First-principles data

compound; symmetry; system; method; remark; result
Ru(0001) with one hcp-bound O atom per four top-layer Ru atoms (2×2 periodicity); -; "surface Ru atom (bonded to 9 Ru, and to Cl of the adsorbate; 1.2 Å below the adsorbate-free surface's top heavy atom; one of 4 alike) beside reacted MoCl5 (split into Cl4Mo (on Ru) and Cl (on Ru)), adsorption density 0.99 nm⁻²"; r2SCAN on r2SCAN+rVV10 geometries; other products may be lower; "ground-state partial charge on Ru from Bader analysis 0.12 e; Bader atomic charge q(Ru) in the core-hole final state, hole charge counted -0.18 e"
clean (110) surface of RuAl; -; "surface Ru atom (bonded to 6 Al and 4 Ru, and to 2 C of the adsorbate; 0.2 Å above the adsorbate-free surface's top heavy atom) beside intact adsorbed C2H4, adsorption density 1.00 nm⁻²"; r2SCAN on r2SCAN+rVV10 geometries; -; "ground-state partial charge on Ru from Bader analysis -1.32 e; Bader atomic charge q(Ru) in the core-hole final state, hole charge counted -1.27 e"
metallic silver; Fm-3m, cubic; Ru substituting for Ag at the unstable stacking fault for 1/6[11-2] slip on (111); DFT-r2SCAN; -; "QTAIM charge of Ru in the site adjacent to the fault plane 0.04 e; distance between ruthenium and its closest atom, for Ru on the site nearest the fault plane 2.813 Å; QTAIM charge of Ru at a site remote from the fault 0.04 e; dNN(Ru) far from the fault 2.878 Å; V_rel (far from the fault) -2.8 Å^3"